crystal & symmetry & case & theory & result \\
\hline
SbGaP₂ & P3m1 & P = 6 GPa & vdW-DF2 & mean density of states in a window of roughly ±0.2 eV centred on EF 0.157 states/eV per atom; avg. Fermi velocity vF 5.276 10⁵ m/s \\
Cu₃Al₅ & Pm & - & WC & mean density of states in a window of roughly ±0.2 eV centred on EF 0.301 states/eV per atom \\